First-principles data

Task: estimate the r²SCAN result for monoclinic La3Si2O8F (C2/c) (at 300 K).
Answer: upper cut-off frequency enclosing 50% of the integrated spectral thermal conductivity κ(ω) for 100 nm grains 60 cm-1 and upper cut-off frequency enclosing 90% of the integrated spectral thermal conductivity κ(ω) for 100 nm grains 376 cm-1

Task: estimate the r2SCAN+rVV10 result for monoclinic Cs2SnS3 (C2/m) (at 300 K).
Answer: upper cut-off frequency enclosing 50% of the integrated spectral thermal conductivity κ(ω) for 100 nm grains 26 cm-1 and upper cut-off frequency enclosing 90% of the integrated spectral thermal conductivity κ(ω) for 100 nm grains 76 cm-1

Task: estimate the r²SCAN result for triclinic AlPSeS3 (P1) (at 300 K).
Answer: upper cut-off frequency enclosing 50% of the integrated spectral thermal conductivity κ(ω) for 100 nm grains 63 cm-1 and upper cut-off frequency enclosing 90% of the integrated spectral thermal conductivity κ(ω) for 100 nm grains 173 cm-1

Task: estimate the r²SCAN result for monoclinic Pt2AuS4 (P2/m) (at 300 K).
Answer: upper cut-off frequency enclosing 50% of the integrated spectral thermal conductivity κ(ω) for 100 nm grains 120 cm-1 and upper cut-off frequency enclosing 90% of the integrated spectral thermal conductivity κ(ω) for 100 nm grains 172 cm-1

Task: estimate the r²SCAN result for Ce2N2Se (P-3m1) (at 300 K).
Answer: upper cut-off frequency enclosing 50% of the integrated spectral thermal conductivity κ(ω) for 100 nm grains 91 cm-1 and upper cut-off frequency enclosing 90% of the integrated spectral thermal conductivity κ(ω) for 100 nm grains 143 cm-1

Task: estimate the r2SCAN+rVV10 result for triclinic ZnGa2Te3S (P1) (at 600 K).
Answer: upper cut-off frequency enclosing 50% of the integrated spectral thermal conductivity κ(ω) for 100 nm grains 42 cm-1 and upper cut-off frequency enclosing 90% of the integrated spectral thermal conductivity κ(ω) for 100 nm grains 74 cm-1

Q: What does r2SCAN+U give for orthorhombic Cr2TiO5 (Cmcm) (at 600 K)?
A: The upper cut-off frequency enclosing 50% of the integrated spectral thermal conductivity κ(ω) for 100 nm grains is 129 cm-1 and the upper cut-off frequency enclosing 90% of the integrated spectral thermal conductivity κ(ω) for 100 nm grains is 333 cm-1.

Q: What does r²SCAN give for tetragonal SrAlGeF (P4/nmm) (at 600 K)?
A: The upper cut-off frequency enclosing 50% of the integrated spectral thermal conductivity κ(ω) for 100 nm grains is 87 cm-1 and the upper cut-off frequency enclosing 90% of the integrated spectral thermal conductivity κ(ω) for 100 nm grains is 263 cm-1.

Task: estimate the r2SCAN+U result for tetragonal PtCrSbO6 (P4_2nm) (at 300 K).
Answer: upper cut-off frequency enclosing 50% of the integrated spectral thermal conductivity κ(ω) for 100 nm grains 114 cm-1 and upper cut-off frequency enclosing 90% of the integrated spectral thermal conductivity κ(ω) for 100 nm grains 241 cm-1

Q: What does r2SCAN+rVV10 give for MgGaAlTe2Se2 (C2) (at 600 K)?
A: The upper cut-off frequency enclosing 50% of the integrated spectral thermal conductivity κ(ω) for 100 nm grains is 42 cm-1 and the upper cut-off frequency enclosing 90% of the integrated spectral thermal conductivity κ(ω) for 100 nm grains is 90 cm-1.

Q: What does r²SCAN give for BiGaTeO6 (P312) (at 300 K)?
A: The upper cut-off frequency enclosing 50% of the integrated spectral thermal conductivity κ(ω) for 100 nm grains is 80 cm-1 and the upper cut-off frequency enclosing 90% of the integrated spectral thermal conductivity κ(ω) for 100 nm grains is 315 cm-1.

Task: estimate the r2SCAN+U result for LiU3O8 (Amm2) (at 600 K).
Answer: upper cut-off frequency enclosing 50% of the integrated spectral thermal conductivity κ(ω) for 100 nm grains 70 cm-1 and upper cut-off frequency enclosing 90% of the integrated spectral thermal conductivity κ(ω) for 100 nm grains 257 cm-1

Q: What does r²SCAN give for trigonal In2Ga4O9 (P-3c1) (at 600 K)?
A: The upper cut-off frequency enclosing 50% of the integrated spectral thermal conductivity κ(ω) for 100 nm grains is 79 cm-1 and the upper cut-off frequency enclosing 90% of the integrated spectral thermal conductivity κ(ω) for 100 nm grains is 215 cm-1.

Task: estimate the r²SCAN result for Co2FeS4 (Fd-3m) (at 600 K).
Answer: upper cut-off frequency enclosing 50% of the integrated spectral thermal conductivity κ(ω) for 100 nm grains 91 cm-1 and upper cut-off frequency enclosing 90% of the integrated spectral thermal conductivity κ(ω) for 100 nm grains 225 cm-1

Q: What does r²SCAN give for tetragonal MgGaAlO4 (P4_122) (at 300 K)?
A: The upper cut-off frequency enclosing 50% of the integrated spectral thermal conductivity κ(ω) for 100 nm grains is 144 cm-1 and the upper cut-off frequency enclosing 90% of the integrated spectral thermal conductivity κ(ω) for 100 nm grains is 311 cm-1.

Q: What does r2SCAN+rVV10 give for orthorhombic Ba2InAlSe5 (Cmc2_1) (at 300 K)?
A: The upper cut-off frequency enclosing 50% of the integrated spectral thermal conductivity κ(ω) for 100 nm grains is 48 cm-1 and the upper cut-off frequency enclosing 90% of the integrated spectral thermal conductivity κ(ω) for 100 nm grains is 141 cm-1.